[MACE-MPA-0 (machine-learned potential)] triclinic Sc2BaSe4O12 (P-1), neutral Se interstitial, relative to the pure elements, supercell of 38 atoms: formation energy E_f = 2.2 eV
[MS0] hexagonal Zr4C2SbAs (P-6m2), neutral O at an interstitial site, relative to the pure elements, supercell of 32 atoms (remark: doubtful: it includes the strain energy of another functional's geometry): formation energy E_f = -1.9 eV
[r²SCAN] Rb2LiRhH6 (P-3m1), neutral Rh vacancy, 60-atom cell, from the pure elements: formation energy E_f = 9.6 eV
[PET-OMat-S (machine-learned potential)] trigonal nickel gold antimonide (NiAu2Sb6) (P-31m), neutral Sb interstitial, relative to the pure elements, supercell of 27 atoms: formation energy E_f = 0.8 eV
[GGA-PBEsol] tetragonal lithium chromium fluoride (Li2CrF6) (P42/mnm), neutral Cr-site vacancy, relative to the pure elements, supercell of 36 atoms (remark: doubtful: the cell, or its vacuum, may be too small for this result): formation energy E_f = 14.2 eV
[WC] monoclinic Ca-Au-Sn compound Ca2Au3Sn2 (C2/m), neutral Ca-site vacancy (next to 6 Au, 2 Ca and 6 Sn), relative to the pure elements, supercell of 42 atoms (remark: doubtful: it includes the strain energy of another functional's geometry): formation energy E_f = 3.6 eV
[r²SCAN+D3(BJ)+SOC] trigonal SnNbS2Se2 (P-3m1), neutral Se-site vacancy, relative to the pure elements, supercell of 24 atoms: formation energy E_f = 2.2 eV
[HSE] rhombohedral Nb-Mo-Co compound NbMoCo4 (R-3m), neutral antisite Co on the Nb sublattice, relative to the pure elements, supercell of 36 atoms (remark: doubtful: it includes the strain energy of another functional's geometry): formation energy E_f = -1.4 eV
[SG4] trigonal Nb4Ta2C3N3 (P-3m1), neutral C interstitial, relative to the pure elements, supercell of 48 atoms (remark: doubtful: it includes the strain energy of another functional's geometry): formation energy E_f = 4.0 eV
[GGA-PBEsol] monoclinic Mo-Pt-Ni compound MoPt4Ni3 (C2/m), neutral Ni-site vacancy (next to 4 Mo and 8 Pt), relative to the pure elements, supercell of 32 atoms (remark: doubtful: it relaxed to a cell whose proportions differ from the given one's by over 8%): formation energy E_f = 1.6 eV
[DFT-LDA] Pt3TeSSe4 (P3), neutral Pt-on-Se antisite (site 2 of 2), 27-atom cell, from the pure elements (remark: doubtful: it includes the strain energy of another functional's geometry): formation energy E_f = 1.4 eV
[MACE-MPA-0 (machine-learned potential)] orthorhombic potassium palladium hydride (KPdH) (Cmcm), neutral K-site vacancy, relative to the pure elements, supercell of 36 atoms: formation energy E_f = 1.6 eV
[SevenNet-l3i5 (machine-learned potential)] tetragonal ordered CuS0.5Te0.5 (I-42d), neutral S-site vacancy, relative to the pure elements, supercell of 32 atoms: formation energy E_f = 1.0 eV
[TM] orthorhombic Sr-Pd-Zn compound Sr4PdZn3 (Pmm2), neutral Sr-site vacancy (next to 4 Pd, 6 Sr and 3 Zn), relative to the pure elements, supercell of 32 atoms (remark: doubtful: it includes the strain energy of another functional's geometry): formation energy E_f = 2.2 eV
[r²SCAN] trigonal hafnium zirconium platinum telluride (HfZrPtTe6) (P3m1), neutral Te-site vacancy (site 4 of 6), relative to the pure elements, supercell of 36 atoms (remark: doubtful: it includes the strain energy of another functional's geometry): formation energy E_f = 1.6 eV
[SG4] MgSn2HgSe4 (P2/m), neutral Mg-on-Sn antisite (site 1 of 2), 32-atom cell, from the pure elements: formation energy E_f = -1.4 eV